Computed values

crystal  system  functional  mean B–C bond distance [Å]  smallest intermolecular B–H separation [Å]  smallest intermolecular C–H separation [Å]  minimum intermolecular H–H distance [Å]
solid C9H19BN2 (SMILES [BH3-]c1n(C(C)C)cc[n+]1C(C)C)  crystalline molecular solid, P21/c symmetry, primitive-cell Z = 4  rev-vdW-DF2  1.598  2.68  2.72  2.21